Calculations on the Hf_{Ga}-N_{O} associate in β-Ga2O3 (energetically preferred configuration in each charge state) with DFT-r2SCAN (remark: the pair may not be bound; its two charges lie on unlike sites or axes; not checked against measurements) yield a trap level Et − Ev (+/0) of 0.96 eV, a dε(+1/0)/dP, referenced to the VBM of 4 meV/GPa and a ∂(E_CBM − ε(+1/0))/∂P of 41 meV/GPa.
With DFT-r2SCAN, we obtain for the Cl_{C}-H_{i} associate in 4H-SiC (No. 186) (hexagonal C site, spin moment 1 μB in charge state +1 and 0 μB in charge state 0, metastable in charge state +1) (remark: depends on the cell's size; this method missed its lab check) a trap level Et − Ev (+/0) of 2.12 eV and a trap depth Ec − Et (+/0) of 0.49 eV.
Calculations on Re on Hf's site in HfZrO4 (Cmmm) with G0W0 from r²SCAN + r²SCAN relaxation energies (remark: spin-orbit coupling matters here, and is left out; less sure for a partly filled d or f shell; the host's gap may be too narrow; not converged with the cell's size; not checked against measurements) yield a trap level Et − Ev (3+/2+) of 1.65 eV.
Calculations on a Tc_{Si} center in alpha-quartz SiO2 (No. 154) (μ_tot(q = +1) = 2 μB, μ_tot(q = 0) = 1 μB) with HISS (remark: the spin is unsure; this method missed its lab check) yield a trap level Et − Ev (+/0) of 3.87 eV and a trap depth Ec − Et (+/0) of 5.10 eV.
With r²SCAN+rVV10 on r²SCAN geometries, we obtain for Pd interstitial in a-HfO2 (averaged over the lowest-energy site in each cell) (remark: not checked against measurements; a learned potential made the glass; an electronic state is unsure) a trap level Et − Ev (0/-) of 3.82 eV.
With G0W0 from r²SCAN + r²SCAN relaxation energies, we obtain for interstitial Pt in rutile GeO2 (P42/mnm) (remark: a lower state may be missing; spin-orbit coupling matters here, and is left out; less sure for a partly filled d or f shell; an unsure finite-size correction; a charge may not be stable; the host's gap may be too narrow; not converged with the cell's size; not checked against measurements) a trap level Et − Ev (4+/3+) of 1.64 eV and a trap level Et − Ev (3+/2+) of 1.63 eV.
Calculations on an Y_{Ti} center in anatase TiO2 (No. 141) with r²SCAN with HSE06 band edges (remark: less sure for a partly filled d or f shell; the host's gap is unsure; the carriers probably lie mostly on the host's atoms; this method missed its lab check) yield a trap level Et − Ev (2+/+) of 0.63 eV, a trap depth Ec − Et (2+/+) of 3.00 eV, a trap level Et − Ev (+/-) of 0.88 eV and a trap depth Ec − Et (+/-) of 2.75 eV.
With HSE06 on r²SCAN geometries, we obtain for W interstitial in a-Si3N4 (averaged over the lowest-energy site in each cell) (remark: not checked against measurements; a learned potential made the glass; the guest binds to a flaw of the glass in some cells) a trap level Et − Ev (4+/3+) of 0.85 eV, a trap level Et − Ev (3+/2+) of 1.02 eV and a trap level Et − Ev (2+/0) of 1.91 eV.
With DD-PBE0 on r²SCAN geometries, we obtain for Mn interstitial in a-HfO2 (averaged over the lowest-energy site in each cell) (remark: not checked against measurements; a learned potential made the glass) a trap level Et − Ev (4+/3+) of 1.16 eV and a trap level Et − Ev (3+/2+) of 2.27 eV.
Calculations on Au on Mg's site in Mg3CdTe4 (P-43m) (an ordered alloy) with DD-RSH-CAM (remark: spin-orbit coupling matters here, and is left out; less sure for a partly filled d or f shell; this method missed its lab check) yield a trap level Et − Ev (+/0) of 0.47 eV, a trap depth Ec − Et (+/0) of 2.89 eV, a trap level Et − Ev (0/-) of 1.01 eV and a trap depth Ec − Et (0/-) of 2.35 eV.
Calculations on Li on Be's site in wurtzite BeO (P63mc) (net spin 1 μB at charge 0 and 0 μB at charge -1) with DFT-r2SCAN (remark: this method missed its lab check) yield a trap level Et − Ev (0/-) of 0.35 eV and a trap depth Ec − Et (0/-) of 8.20 eV.
Calculations on a Si_{i} center in B1 PbSe with DFT-HSE06 (remark: a lower state may be missing; spin-orbit coupling matters here, and is left out; this method missed its lab check) yield a trap level Et − Ev (4+/2+) of 0.48 eV and a trap depth Ec − Et (4+/2+) of 0.24 eV.